Formula; Symmetry; Case; Functional; Remark; net magnetization [μ_B/atom]
monoclinic VFrTe2; C2/c; (001) facet, film thickness 5.6 Å; PBEsol+SOC; -; 0.5
monoclinic VBaAs2O8; C2/m; (100) facet, film thickness 8.2 Å; vdW-DF2; -; 0.1
Fe6Co5Ni; P-3m1; (10-10) surface, 6.9 Å film; PBEsol; -; 2.2
hexagonal Pd3Np; P63/mmc; (0001) facet, film thickness 7.1 Å; r2SCAN+SOC; -; 0.9
tetragonal FeCa2O3Br; P4/nmm; sheet, number of layers: 2; HSE06+D3(BJ); not the ground state; 0.7
MgNbCo2; Fm-3m; (110) surface, 6.3 Å film; r2SCAN+rVV10; -; 0.4
hexagonal GaCuMn; P-62m; -; HSE06; -; 1.4
CoPd2Al3; P4/mmm; -; r²SCAN; -; 0.1
orthorhombic Al6Fe2Cr3; Immm; -; mBEEF; -; 1.0
orthorhombic PtNi5Co10; Immm; -; r²SCAN; -; 1.4
Ni4Pd; -; (110) film, slab thickness ca. 9 Å, Miller indices {100} in the underlying cubic lattice, Au substitution at the outermost Pd positions; PBEsol; -; 0.6
cubic Ir3Cr; Pm-3m; (111) facet, film thickness 8.7 Å; LDA (VWN); -; 0.2